DFT results

UFeGa5 [P4/mmm]
functional: r2SCAN meta-GGA
states at the Fermi level per eV per atom of its element (U 6d): 0.25
states at the Fermi level per eV per atom of its element (U 5f): 0.92
states at the Fermi level per eV per atom of its element (Fe 3d): 0.98
states at the Fermi level per eV per atom of its element (Ga 4s): 0.025
states at the Fermi level per eV per atom of its element (Ga 4p): 0.17